DFT results

r2SCAN+rVV10 gives GeH$_{2}$SI$_{2}$ (Cmc2$_{1}$, No. 36) a closest H–S contact distance of 1.36 angstrom, a closest Ge–S contact distance of 2.65 angstrom and a closest Ge–I contact distance of 2.76 angstrom.
DFT-r2SCAN predicts that Sc$_{3}$Ag$_{4}$Ga$_{2}$ (C2/m, No. 12) has an average Bader volume per Sc atom of 12.0 Å3, an average Bader volume per Ag atom of 23.0 Å3 and an average Bader volume per Ga atom of 19.9 Å3.
DFT-r2SCAN predicts that CoFeN$_{2}$ (R3m, No. 160) has a d ln μ/d ln V of the magnetic moment μ of 2.08 and a modulus of hydrostatic compression of 135 GPa.
r2SCAN+rVV10 predicts that RbAgZrTe$_{3}$ (P2$_{1}$/m, No. 11) has an electron occupation of the 4p subshell per rubidium atom of 6.0, an occupied Rb 4p band center relative to the valence band maximum of -11.69 eV, an electron occupation of the 4d subshell per silver atom of 9.9, an occupied Ag 4d band center relative to the valence band maximum of -4.64 eV, an electron occupation of the 4d subshell per zirconium atom of 2.8 and an occupied Zr 4d band center relative to the valence band maximum of -2.82 eV.